Computed values

| formula | symmetry | system | functional | result |
|---|---|---|---|---|
| rhombohedral V2O3 | - | substitutional In on the vanadium site, 1 in 16 | HSE06 | density of states within about 0.4 eV of the Fermi energy 0.003 states/eV per atom; total spin moment ms of the cell 30 μ_B; largest single-site spin moment (m_max) 1.694 μ_B |
| tetragonal CdZnPb2As4 | I-4 | - | GGA-PBEsol | density of states within about 0.4 eV of the Fermi energy 0.136 states/eV per atom |
| orthorhombic Hg2SnGeAs4 | Fmm2 | - | GGA-PBEsol | density of states within about 0.4 eV of the Fermi energy 0.208 states/eV per atom |
| rhombohedral Y4Ir2Pd | R-3m | substitutional Lu on the Y site (7-fold site), 1 in 16 | r²SCAN | density of states within about 0.4 eV of the Fermi energy 0.480 states/eV per atom |
| monoclinic BaCaLa2Rh | P2/m | substitutional Cd on the Ca site, 1 in 6 | r²SCAN | density of states within about 0.4 eV of the Fermi energy 0.939 states/eV per atom |
| tetragonal MnGaGe | P4/nmm | substitutional Al on the Ge site, 1 in 8 | HSE06 | density of states within about 0.4 eV of the Fermi energy 0.264 states/eV per atom; spin polarization P close to the Fermi level -5.05 %; total spin moment ms of the cell 29.38 μ_B; largest single-site spin moment (m_max) 3.990 μ_B |
| triclinic LaMnAl11 | P-1 | substitutional Ni on the Al site (next to 10 Al), 1 in 22 | HSE03 | density of states within about 0.4 eV of the Fermi energy 0.357 states/eV per atom |
| Y2CoNiB2N2 | P-4m2 | neutral Co-on-Ni antisite, 32-atom cell | r²SCAN | density of states within about 0.4 eV of the Fermi energy 0.284 states/eV per atom |
| cubic VWMoRu | F-43m | neutral Mo-on-W antisite, 32-atom cell | r²SCAN | density of states within about 0.4 eV of the Fermi energy 0.937 states/eV per atom |
| tetragonal CaRh2Al2 | P4/nmm | - | MGGAC | density of states within about 0.4 eV of the Fermi energy 0.362 states/eV per atom |
| trigonal Hf2ZrS4Te2 | P-3m1 | - | rVV10 | density of states within about 0.4 eV of the Fermi energy 0.267 states/eV per atom |
| tetragonal Rh4Ni | I4/mmm | neutral vacancy on the Ni sublattice, 25-atom cell | HSE03 | density of states within about 0.4 eV of the Fermi energy 1.034 states/eV per atom |
| Sn3Si8C3 | Cm | Bi substituting for Sn (site 2 of 3), 1 in 9 | MS-PBEl | density of states within about 0.4 eV of the Fermi energy 0.180 states/eV per atom |
| Ta6W5Al | C2/m | neutral Ta vacancy (next to 1 Al, 6 Ta and 7 W), 24-atom cell | r²SCAN+SOC | density of states within about 0.4 eV of the Fermi energy 0.752 states/eV per atom |
| CaY3Al8 | R3m | - | HSE06 | density of states within about 0.4 eV of the Fermi energy 0.442 states/eV per atom |
| Ru3CuAl4 | Pmmm | neutral Ru vacancy (14-fold site), 32-atom cell | GGA-PBEsol | density of states within about 0.4 eV of the Fermi energy 0.369 states/eV per atom |